Formula & Symmetry & Method & Remark & Density of states within about 0.4 eV of the Fermi level [states/eV per atom] & Spin polarisation near the Fermi level [%] \\
\hline
Fe2CoNi2 & I4mm & PBEsol & doubtful & 1.135 & -36.24 \\